{"compound": "(101) surface of α-cristobalite SiO2 with 4.9 Q³ silanols/nm²", "system": "band of the torsion of OH bonded to Si (2 modes per cell) at the reacting site after the step O-H* + MoCl5 → O-MoCl4* + HCl, simulation cell of 1.6 nm²", "method": "PBEsol", "remark": "not checked against measurements; the product may have lower forms; less sure, as it couples to atoms that were held", "IR band intensity per simulation cell (electric field along the surface normal) [km/mol]": 7.1}